DFT results

Within HSE06, Li5PrO4 in C2/m (remark: 4f levels left out) is found to have a calculated E_gap of 5.39 eV.
Within r2SCAN+rVV10, KMgI3 in No. 194 is found to have a ρ_calc of 3.82 g/cm³, an energy above the lowest-energy combination of other phases of 60 meV/atom and an E_coh per atom of 2.77 eV/atom.
Ti2FeSi2 in No. 12 was studied in r2SCAN, where its formation energy per atom equals -0.65 eV/atom.
Li2SrCdN2 in No. 166 was studied in r2SCAN, where its calculated E_gap equals 0.80 eV.
Pd6SnBi2 in I4mm was studied in r2SCAN, where its formation energy per atom equals -0.35 eV/atom.
Within r2SCAN, LiSrAs in P4/nmm is found to have a ρ_calc of 4.02 g/cm³, an energy above the lowest-energy combination of other phases of 6 meV/atom and an E_coh per atom of 3.28 eV/atom.
Within r2SCAN, AgSnF8 in P2/c is found to have a formation energy per atom of -1.72 eV/atom.
Within r2SCAN+U, CoMnF4 in No. 3 is found to have a net spin moment of 0.67 μ_B/atom.